DFT results

1. cubic Sc4C3(110)/tetragonal BaTiO3(110): r2SCAN+rVV10 with HSE06 band edges valence band offset of Sc4C3 with respect to BaTiO3 3.62 eV, conduction band offset of Sc4C3 with respect to BaTiO3 1.31 eV
2. tetragonal AgGaSe2(101)/cubic InP(110): r2SCAN+rVV10 with HSE06 band edges valence band offset of AgGaSe2 with respect to InP 0.07 eV, conduction band offset of AgGaSe2 with respect to InP 0.07 eV
3. P63mc CdSe(11-20) on R-3m MgAl2Se4(0001): r2SCAN+rVV10 with HSE06 band edges valence band offset of CdSe with respect to MgAl2Se4 -0.52 eV, conduction band offset of CdSe with respect to MgAl2Se4 -1.02 eV
4. tetragonal Ag4SiO4(110)/ε-ZnO2H2(001): r2SCAN+rVV10 with HSE06 band edges valence band offset of Ag4SiO4 with respect to ZnO2H2 1.86 eV, conduction band offset of Ag4SiO4 with respect to ZnO2H2 -1.27 eV
5. Fm-3m CaO(100) on F-43m YPtSb(100): r2SCAN+rVV10 with HSE06 band edges valence band offset of CaO with respect to YPtSb -2.49 eV, conduction band offset of CaO with respect to YPtSb 2.18 eV
6. orthorhombic CuSbS2(001)/tetragonal Ga2AsP(001) [zincblende (100)]: r2SCAN+rVV10 with HSE06 band edges valence band offset of CuSbS2 with respect to Ga2AsP -0.17 eV, conduction band offset of CuSbS2 with respect to Ga2AsP -0.29 eV
7. cubic CuBr(110)/tetragonal ZnGeAs2(110): r2SCAN+rVV10 (remark: this method missed its lab check) valence band offset of CuBr with respect to ZnGeAs2 0.19 eV, conduction band offset of CuBr with respect to ZnGeAs2 0.46 eV
8. tetragonal CdZnTe2(001) [zincblende (100)]/chalcopyrite ZnSnSb2(100), coincidence cell 3: hybrid DFT (HSE06) (remark: not checked against measurements) valence band offset of CdZnTe2 with respect to ZnSnSb2 -0.55 eV, conduction band offset of CdZnTe2 with respect to ZnSnSb2 0.62 eV